Computed values

Crystal & Symmetry & Case & Theory & Remark & Result \\
\hline
α-quartz SiO2 & P3221 & As on Si's site next to C on O's site, charge 0, spin 1/2, about C1 symmetry, nucleus: As with 2 O at 1.79 to 1.80 Å and 1 C at 1.89 Å, part of the defect, 1.89 Å from the atom with the most spin & DD-PBE0 on HSE06 geometries & the isotropic part lacks core polarization & isotropic hyperfine coupling to arsenic-75 -7.52 MHz; ⁷⁵As anisotropic HFCC (A∥ − A$_{iso}$)/2 -17.8 MHz \\
CHNH$_{2}$(a) → CHNH(a) + H(a) on the Ru(10$\bar{1}$1) facet & - & - & RPBE//rev-vdW-DF2 & not checked against measurements & reaction energy with each species adsorbed separately -0.62 eV \\
Dy-doped wurtzite AlN with Dy on 16.7% of cation sites & - & stress-free, one Al$_{40}$Dy$_{8}$N$_{48}$ SQS, homogeneous ferroelectric reversal along the path through the layered-hexagonal nonpolar reference & DFT-LDA & the same calculation in r2SCAN+rVV10 missed its lab check; real films switch at far lower fields & intrinsic coercive field from max. dE/dP along the path, forward switching 24.4 MV/cm; intrinsic switching field from the maximum slope of the energy path, backward 24.1 MV/cm \\
corundum (alumina) & - & complex formed by Ge substituting for Al and a H interstitial defect, charge -2, C3 symmetry, local vibrational mode: the 2nd highest of 2, a bend or wag of H across its bonds to Ge and Al, 2-fold degenerate & PBEsol at r2SCAN's lattice & - & harmonic vibrational frequency 1144 1/cm \\
the reaction CHCCH* → CHCC* + H* on Mo(321) & - & - & RPBE//rev-vdW-DF2 & - & E$_{TS}$ − E$_{IS}$, with the adsorbed reactant as initial state 0.66 eV \\
gas-phase reaction WOF4(PH3) → WOF4 + PH3 & - & - & a collision-limit estimate on r2SCAN-D4//PBE0-D3(BJ) & not checked against measurements & log10 of an upper bound on the high-pressure rate constant in s⁻¹ at 200 °C 11.5; log10 of an upper bound on the high-pressure rate constant in s⁻¹ at 300 °C 12.3; log10 of an upper bound on the high-pressure rate constant in s⁻¹ at 400 °C 12.8 \\
amorphous 10:1:1 indium-gallium-zinc oxide & - & O atom (bonded to 3 In; 2.69 Å from the defect) at an O vacancy (charge 0; the missing O was bonded to 3 In; nearest metals In at 1.4 Å, In at 2.1 Å, In at 2.2 Å, In at 3.2 Å and In at 3.6 Å) & r2SCAN meta-GGA & not checked against measurements; a learned potential made the glass; with the core hole its sign may differ & ΔE$_{B}$(O 1s, initial state) with respect to the pristine-film O average 0.04 eV; initial-state O 1s core-level binding energy shift relative to the same atom in the defect-free structure -0.21 eV \\
gaseous Ta(NtBu)Et3 & - & - & PBE0-D3(BJ) & - & dipole moment of the molecule, μ 0.82 D; E$_{HOMO}$ -6.66 eV; computed frontier orbital energy gap 5.91 eV; ZPE 831.7 kJ/mol; standard absolute molar entropy, 298 K 612 J/(mol K); harmonic frequency of the mode with the highest IR intensity 1353 1/cm \\